Calculated properties

compound, case, method, remark, calculated gap of the thin slab with its surface states (at the transition state) [eV]
α-cristobalite SiO2(101) surface with 4.9 single silanols/nm², "etch step (*NH)SiF3 + HCl(g) → *NH2 + SiClF3(g) (HCl breaking the last Si-N back bond), simulation box with 1.63 nm² in-plane area", r2SCAN+rVV10, the reference surface relaxed to a lower form; the saddle covers only a later part of the step, 5.98